Compound & Space group & Method & E_form [eV atom⁻¹] \\
\hline
BaSr3Pd & I4mm & SCAN+rVV10 & -0.3 \\
In5N2As3 & #119 & HSE06 & 0.0 \\
InB4As5 & #44 & r2SCAN & 0.0 \\
zirconium tantalum aluminum carbide (ZrTaAlC) & #186 & LDA & -0.7 \\
magnesium lead titanium oxide (MgPbTi2O6) & #25 & PBEsol & -2.6 \\
Pt2Zn2Si & P-3m1 & SevenNet-0 (machine-learned potential) & -0.6 \\
intermetallic ZrTa2Ru & #99 & r2SCAN+SOC & -0.3 \\
intermetallic MgY2Zn & #225 & WC & -0.2 \\